Computed values

Calculations on Mg2SbN (P6_3/mmc) with r2SCAN yield an atomic volume of 17 Å^3/atom.